First-principles data

formula, symmetry, case, method, remark, result
Al2Se3, Pna21, external pressure of 6 GPa, r²SCAN, -, hole effective mass (harmonic mean over directions) 0.398 m_0
SiI3At, Pmn21, -, revTPSS, -, hole effective mass (harmonic mean over directions) 1.289 m_0
In4AlP4As, R3m, +1% biaxial strain in the (11-20) plane, PBEsol, -, "hole effective mass (harmonic mean over directions) 0.114 m_0; strain energy E_s 2.002 meV per atom; average in-plane normal stress (+ tensile, − compressive) 1.298 GPa"
ZnLiNaS2, P3m1, "biaxial ε_∥ = -0.75%, (0001) plane", rSCAN, -, "hole effective mass (harmonic mean over directions) 0.791 m_0; strain energy E_s 0.851 meV per atom; average in-plane normal stress (+ tensile, − compressive) -0.929 GPa"
tetragonal SrZrO3, I4/mcm, at 3 GPa, GLLB-SC, doubtful, hole effective mass (harmonic mean over directions) 3.315 m_0
SiF4, C2/c, "biaxial ε_∥ = +1%, (001) plane", r2SCAN+D3(BJ), doubtful, hole effective mass (harmonic mean over directions) 6.935 m_0
HfW2S5Te, Cm, -, rev-vdW-DF2, doubtful: the gap is so narrow that the bands may be inverted, hole effective mass (harmonic mean over directions) 1.843 m_0
ZnHgMgTe3, Imm2, -, r²SCAN, -, hole effective mass (harmonic mean over directions) 0.245 m_0
Al2Ga4P3As3, Pm, [100] axis strained uniaxially by +1.2%, PBEsol+D3(BJ), -, hole effective mass (harmonic mean over directions) 0.185 m_0
H8NC3Cl, P21/c, [010] axis strained uniaxially by -1.2%, vdW-DF3-opt2, -, hole effective mass (harmonic mean over directions) 3.538 m_0
WSr3O6, C2/m, -, WC, -, hole effective mass (harmonic mean over directions) 2.550 m_0
SnIn2PbO6, R-3, external pressure of 6 GPa, GLLB-SC, doubtful, hole effective mass (harmonic mean over directions) 1.405 m_0
C46H54Si2, P-1, external pressure of 2 GPa, vdW-DF-C09, doubtful, hole effective mass (harmonic mean over directions) 2.370 m_0
C5H5FBrN, P21/m, -, r2SCAN+D3(BJ), doubtful, hole effective mass (harmonic mean over directions) 2.466 m_0
YSO, P1, -, HSE06, -, hole effective mass (harmonic mean over directions) 1.633 m_0
C8H6N2S6, P21/c, external pressure of 1.5 GPa, optB88-vdW, -, hole effective mass (harmonic mean over directions) 0.952 m_0
Pb4CdS5, I4/mmm, [100] axis strained uniaxially by +2%, r²SCAN, -, hole effective mass (harmonic mean over directions) 0.263 m_0; strain energy E_s 1.891 meV per atom; uniaxial stress (tension positive) 1.225 GPa
CdLuCsSe3, Cmcm, constrained to the CsLuCdTe3 lattice, optB88-vdW, -, hole effective mass (harmonic mean over directions) 0.944 m_0
MgCdZn2O4, Cmmm, -, PBEsol, doubtful, hole effective mass (harmonic mean over directions) 0.801 m_0
hexagonal La2O3, P-3m1, "+2% uniaxial strain along [11-20], other dimensions held", PBEsol, doubtful, hole effective mass (harmonic mean over directions) 1.851 m_0
TaLiO3, Cmmm, -, r²SCAN, -, hole effective mass (harmonic mean over directions) 2.026 m_0
NbAu3S2Se2, Cmm2, -, PBEsol, -, hole effective mass (harmonic mean over directions) 0.439 m_0; G_H 20.48 GPa; VRH Young's modulus 52.42 GPa; ν_H 0.280; longitudinal wave velocity of the polycrystalline aggregate 3.032 km/s
C2H8Cl2N4Se2Zn, P-1, -, rVV10, doubtful, hole effective mass (harmonic mean over directions) 6.978 m_0
Al2IBr, C2/m, -, vdW-DF-C09, -, hole effective mass (harmonic mean over directions) 0.265 m_0
MgRb2Cl2Br2, I4/mmm, -, PBEsol, -, hole effective mass (harmonic mean over directions) 1.810 m_0; G_H 9.71 GPa; VRH Young's modulus 25.24 GPa; C11 42.68 GPa; C12 13.30 GPa
Be3Hg2Se3Te2, Cm, [010] axis strained uniaxially by +1%, PBEsol, -, hole effective mass (harmonic mean over directions) 0.373 m_0; strain energy E_s 0.478 meV per atom; uniaxial stress (tension positive) 0.672 GPa
C12H10Cl2HgN2O4, P-1, -, r2SCAN+D3(BJ), doubtful, hole effective mass (harmonic mean over directions) 2.055 m_0
TiK2Br6, I4/m, -, r²SCAN, doubtful, hole effective mass (harmonic mean over directions) 1.590 m_0
Mg5B3O9F, Cm, -, PBEsol, doubtful, hole effective mass (harmonic mean over directions) 4.105 m_0
delafossite CuLaO2, R-3m, "biaxial ε_∥ = +1.6%, (10-10) plane", MGGAC, doubtful, hole effective mass (harmonic mean over directions) 3.123 m_0
C10H10O2S2, C2/c, -0.75% biaxial strain in the (010) plane, r2SCAN+rVV10, doubtful, hole effective mass (harmonic mean over directions) 3.449 m_0
AgGaGeSe4, I-4, -, GAM, -, hole effective mass (harmonic mean over directions) 1.199 m_0